Calculated properties

KZnSbBr2Cl4 (space group C2, No. 5)
functional: HSE06
mean distance between the zinc site and the 6 closest atoms: 2.538 angstrom

Zn5S2Se2Te (space group C2/m)
functional: r2SCAN
mean distance between the zinc site and the 6 closest atoms: 2.701 angstrom